RbCeCuBr₆ (P1̄) by r2SCAN+rVV10 => partial DOS of Ce 5d states at E_F per eV and Ce atom 0.038, partial DOS of Ce 4f states at E_F per eV and Ce atom 5.07, partial DOS of Cu 3d states at E_F per eV and Cu atom 2.39, partial DOS of Br 4p states at E_F per eV and Br atom 0.32
Nb₄CoAs (P4/mcc) by r2SCAN => partial DOS of Nb 4d states at E_F per eV and Nb atom 0.59, partial DOS of Co 3d states at E_F per eV and Co atom 0.46, partial DOS of As 4s states at E_F per eV and As atom 0.018, partial DOS of As 4p states at E_F per eV and As atom 0.044